Calculated properties

Crystal  Symmetry  System  Theory  Remark  Result
amorphous Ta2O5 with 4.7 OH/nm²  -  H2O adsorbed on a full inhibitor layer of acetic acid (bound by AcOH + OH* → C2H3O2* + H2O; 3.9 per nm²), A = 1.27 nm² per cell  optB88-vdW//r²SCAN+rVV10  r2SCAN+rVV10 missed its lab check on layers' densities and losses; includes a rearrangement of the surface; one patch of a glass that a learned potential made; the reference surface relaxed to a lower form; the slab has a lower form  molecular adsorption energy (negative if bound) -1.08 eV
splitting of a free AlH(AsH3) molecule into neutral Al(AsH3) and H fragments  -  -  ωB97M-V//ωB97X-D3(BJ)  not checked against measurements; the neutral has a lower form  bond dissociation energy at 0 K 3.10 eV
one Li atom on free-standing monolayer 1H-TaS2 with one S vacancy in the upper face  -  -  r²SCAN+rVV10 on rev-vdW-DF2 geometries  this method missed its lab check; noisy, as this method makes the sheet falsely magnetic  binding energy (at its deepest site, against the free atom, positive if bound) 3.42 eV; energy relative to the free atom (at the transition state for passing through) 0.44 eV; energy relative to an adatom on the pristine sheet (at its deepest site) 0.10 eV; energy relative to an adatom on the pristine sheet (at the transition state for passing through) 3.96 eV
uncovered (110) face of molybdenum  -  surface Mo atom (bonded to H and 10 Mo, and to C and Si of the adsorbate; 0.1 Å above the adsorbate-free surface's top heavy atom; one of 2 alike) beside the adsorbed product of the step SiHMe3 → SiMe3* + H*, surface coverage 0.89 nm⁻²  PBEsol ΔSCF on r²SCAN+rVV10 geometries  its lab check passed, but had no case like this; the product may have lower forms  core-level Mo 3d5/2 binding energy (from the Fermi level, calibrated to one measured line) 227.82 eV; core-level Mo 3d5/2 binding-energy shift (relative to the substrate's own line) -0.08 eV
the reaction RuO(C6H6)* → Ru(C6H6)* + O* on Ru(10-11)  -  -  non-spin-polarized r²SCAN+rVV10//rev-vdW-DF2 in VASP  the same calculation in rev-vdW-DF2 missed its lab check; these minima needn't be the lowest  forward barrier from the local minimum just before the transition state 0.381 eV; reverse barrier from the local minimum just after the transition state 0.185 eV
the aqueous cleavage of the Hf-O bond of Hf(OH)3-OHf(OH)3 (a cluster model of HfO2) by H2PO4⁻  -  3 further explicit waters, etchant at 1 mol/L, a path on which the metal first binds the new group  r²SCAN-D4/SMD//B3LYP-D4  this method missed its lab check; the change with temperature is unreliable; the metal has fewer neighbors than in many solids, so may react far more easily than its film; the metal may hold too few waters; ωB97M-V's barriers on metals are below measured ones; forms with a further bridge, which can be much lower, were left out  log10 of the Eyring rate per bond in s⁻¹ (80 °C, 1 mol/L of etchant) 2.5; log10 of the Eyring rate per bond in s⁻¹ (160 °C, 1 mol/L of etchant) 4.1
low-density amorphous structure of InGaZnO4 at 4.75 grams per cubic centimetre  -  O atom (bonded to 1 In, 1 Ga and 1 Zn at 1.80 to 2.08 Å), no defects, quench #4  LAK on r²SCAN geometries  such values missed their lab check; a learned potential made the glass  quadrupole coupling C_Q of ¹⁷O 4.46 MHz
gas-phase dissociation B(allyl)Cl2⁻ → BCl2 + allyl⁻  -  -  ωB97M-V//ωB97X-D3(BJ)  not checked against measurements  dissociation energy at 0 K 3.77 eV
amorphous GaZnO_x (Ga/Zn = 1/5)  -  O atom (bonded to 1 Ga and 2 Zn; 3.39 Å from the defect) at interstitial H (charge -1; as H on metal; nearest metals Ga at 1.6 Å, Zn at 2.0 Å, Zn at 2.8 Å, Zn at 2.9 Å and Zn at 3.1 Å)  r2SCAN  such values missed their lab check; a learned potential made the glass; usually not the lowest form at this charge; includes a lasting rearrangement of the glass  quadrupole coupling C_Q of ¹⁷O 4.94 MHz; field-gradient asymmetry η 0.36
SiMe3(NHSiMe3) adsorbed on amorphous SiO2 with 4.1 OH per nm²  -  molecular adsorbate, areal density 0.69 nm⁻²  HSE06-D3//r²SCAN+rVV10  the same calculation in r2SCAN+rVV10 missed its lab check; one small patch, and a learned potential made the glass; the surface is metastable, as it has a lower form  adsorption energy (negative if bound) -1.13 eV
iridium  Fm-3m  free-standing 2.31 nm thick (100) film, 12 ML, T = 300 K, I ∥ [011]  r2SCAN  not checked against measurements  ballistic conductance per width (Fermi level shifted by -0.2 eV) 47.1 G₀/nm; ballistic conductance per width (Fermi level shifted by -0.1 eV) 46.0 G₀/nm; ballistic conductance per width (Fermi level shifted by +0.1 eV) 49.3 G₀/nm; ballistic conductance per width (Fermi level shifted by +0.2 eV) 49.5 G₀/nm
metal–ferroelectric–metal stack (Pca2_1 Hf0.5Zr0.5O2 (001) film, TaN (001) electrodes, short-circuited)  -  thickness: 8 cation planes, alloy: ordered, electrodes: TaN (B1) strained to the film, model: abrupt single-domain, P reference: cubic fluorite  TASK on r²SCAN+rVV10 geometries  the same calculation in r2SCAN+rVV10 missed its lab check; the electrode is strained by up to 6.9%; includes any change in the interface's bonding  change in the electron barrier on polarization switching (pointing away from the electrode minus toward it) 0.45 eV
pair of neutral Rh and W atoms in vacuum  -  lowest-lying state found, central collision (b = 0), energy in the centre-of-mass frame  scalar-relativistic LDA  not checked against measurements; lacks spin-orbit coupling, which matters here  distance of closest approach (at 1 eV) 1.632 Å; distance of closest approach (at 3 eV) 1.594 Å; distance of closest approach (at 10 eV) 1.503 Å; distance of closest approach (at 30 eV) 1.360 Å; distance of closest approach (at 100 eV) 1.153 Å
gaseous CuClBr⁺  -  singlet, rearranged, cation of: bromochlorocopper  ωB97X-D3(BJ)  -  zero-point energy 0.046 eV
dissociative (e,2e) ionization of gas-phase SiCl2(PH3) to PH3⁺ and neutral SiCl2  -  -  r²SCAN-D4//ωB97X-D3(BJ)  not checked against measurements  thermochemical threshold energy at 0 K 10.09 eV
CH2OH(ads) → CHOH(ads) + H(ads) on NiSi(010) (Ni/Si termination, b < a < c)  -  -  r²SCAN+rVV10//rev-vdW-DF2  not checked against measurements  reaction energy (each species adsorbed separately) 0.17 eV
gaseous MoCpF  -  name: (cyclopentadienyl)fluoromolybdenum  B2GP-PLYP-D3(BJ)//ωB97X-D3(BJ)  not checked against measurements  vertical ionization energy 6.80 eV; adiabatic ionization energy 6.66 eV
amorphous Ga2O3  -  Ga atom (bonded to 5 O; 3.55 Å from the defect) at an O vacancy (charge 0; the missing O was bonded to 3 Ga; nearest metals Ga at 1.6 Å, Ga at 1.6 Å, Ga at 1.9 Å, Ga at 3.4 Å and Ga at 3.5 Å)  r2SCAN  such values missed their lab check; a learned potential made the glass  quadrupole coupling C_Q of ⁷¹Ga 16.7 MHz; field-gradient asymmetry η 0.19
reaction Ti(N(CH3)2)2(NH2)Cl* → Ti(N(CH3)2)2Cl* + NH2* on N/Ti-terminated TiN(100)  -  -  RPBE//rev-vdW-DF2  -  activation barrier from the adsorbed reactant 1.46 eV
amorphous Al2O3 with 7.2 OH groups/nm²  -  N atom (in C12H33HfN4; bonded to H, 2 C and Hf; donating an H bond to O) of reacted Hf(NEtMe)4 (turned into C12H33HfN4 (with H from the slab, on O)), surface coverage 0.45 nm⁻²  r²SCAN on r²SCAN+rVV10 geometries  one small patch, and a learned potential made the glass; the surface is metastable, as it has a lower form; other products may be lower  Bader charge of N (ground state) -1.25 e; Bader charge of N (with the core hole, counting its charge) -1.22 e; adsorbate's gain of Bader electrons with the core hole (which overstates the charge transfer) 0.10
sphalerite-type GaN with Ca and Ti occupying 8.33% and 8.33% of the cation sublattice, respectively  -  fully relaxed, single Ga40Ca4Ti4N48 SQS  r²SCAN+rVV10  -  effective coordination number of Ga 4.0; mean bond length of Ga 1.952 Å; effective coordination number of Ti 3.9; mean bond length of Ti 1.924 Å; effective coordination number of Ca 4.0; mean bond length of Ca 2.247 Å
H/Si(111) (1 ML, on-top sites)  -  ordered monolayer of the alkyne C10H18 (Si-H* + R-C≡CH → Si-CH=CHR*, R = octyl), grafting density 5.21 molecules/nm², 2 per simulation cell  rev-vdW-DF2  this kind of calculation missed its lab check; such tilts were far too large  mean tilt of the tails from the surface normal 40.5 degrees
bond scission in SiH2Cl2* yielding SiH2Cl* + Cl* on Si-terminated TiSi(210) (axes chosen so that b < c < a)  -  -  harmonic transition-state theory on r²SCAN+rVV10//rev-vdW-DF2  the same calculation in rev-vdW-DF2 missed its lab check on barriers; it probably has a faster way to split  log10 of the forward rate constant in s⁻¹ (200 °C) 11.5; log10 of the forward rate constant in s⁻¹ (300 °C) 11.7; log10 of the forward rate constant in s⁻¹ (400 °C) 11.8; log10 of the backward rate constant in s⁻¹ (300 °C, per site at unit coverages) 8.7; log10 of the reaction probability per collision from the gas (300 °C) 0.0
Ni  Fm-3m  solute Au on the (111) surface, unreconstructed, with the B step (close-packed, with a triangular microfacet), on the vicinal (332) surface with terraces 11.3 Å wide, one Au per 7.3 Å of step, with Au as an adatom on the terrace, in an fcc hollow  PBEsol  converged only to about 0.04 eV  change in the work function from the clean surface's -0.29 eV